Simulation summary

According to PBEsol, Al1 Ir1 Li2 O4 in P2/m ((100) biaxial strain, ε = -1%) has a static dielectric constant of 16.6.

According to r2SCAN, Ba1 H1 N1 in I4mm has a static dielectric constant of 17.9.

According to r2SCAN, YInO3 in Pnma has a static dielectric constant of 35.3. Measurements on YInO3 (hexagonal, P63cm) find a static permittivity of 10 (298 K, impedance analysis).

At the LDA level, Ca1 Mg1 S2 in Cmcm shows a static dielectric constant of 18.6.

At the r2SCAN+D3(BJ)-ATM level, Al1 Ga1 Na2 Se4 in I-42m shows a static dielectric constant of 12.1.

According to r2SCAN, ordered SrSe₀.₈Te₀.₂ in Immm (+1.2% [001] uniaxial strain) has a static dielectric constant of 11.0.

At the r2SCAN level, Cs1 O2 Tl1 in R-3m shows a static dielectric constant of 16.4.

According to r2SCAN+D3(BJ)-ATM, Ge1 La1 O6 Ta1 in P-31c has a static dielectric constant of 22.3.

At the r2SCAN level, Cd2 Mg1 Se4 Zn1 in Pm (0.5 GPa) shows a static dielectric constant of 8.8.

According to PBEsol, Al1 B2 Ga1 N4 in R3m has a static dielectric constant of 10.2.

At the PBEsol level, Hf1 P2 Rh2 Zr1 in R3m shows a static dielectric constant of 21.3.

According to r2SCAN, K1 Na2 O4 V1 in I-42m (2.5 GPa) has a static dielectric constant of 6.4.

According to r2SCAN, ordered Sr₀.₅Ca₀.₅O in I4₁/amd (+1.5% [110] uniaxial strain) has a static dielectric constant of 21.8.

At the r2SCAN level, Br3 Ca1 Li1 in R3c shows a static dielectric constant of 9.1.

According to r2SCAN, Ag3 Rb3 Sb2 in R-3m has a static dielectric constant of 11.5.

According to r2SCAN, O6 Sb1 Sc1 Sr2 in Fm-3m has a static dielectric constant of 32.6. In the lab, O6 Sb1 Sc1 Sr2 (tetragonal) shows a static permittivity of 12.5 (at 1 MHz).

According to r2SCAN+D4, Cd1 Cl4 Na2 in Cmmm has a static dielectric constant of 5.3.

At the r2SCAN level, In1 O4 Ta1 in C2/m (+1.5% strain along the [010] axis, no transverse cell relaxation) shows a static dielectric constant of 17.0.

According to PBEsol, MgCuVO4 in Cmcm has a static dielectric constant of 12.1.

According to r2SCAN, ordered Hf₀.₇₅Ti₀.₂₅O₂ in C2/m ((001) biaxial strain, ε = -1.6%) has a static dielectric constant of 54.3.

At the PBEsol level, Ba2 O5 W1 in Pnma (+3% strain along the [001] axis, no transverse cell relaxation) shows a static dielectric constant of 77.7.

According to r2SCAN, ordered In₀.₂Al₀.₈Sb in I-4m2 has a static dielectric constant of 12.4.

According to r2SCAN+D4, KInO2 in P63/mmc (+2% biaxial strain in the (11-20) plane, other dimensions held) has a static dielectric constant of 10.3.

At the r2SCAN level, ScGaBi2S6 in Pm shows a static dielectric constant of 41.3.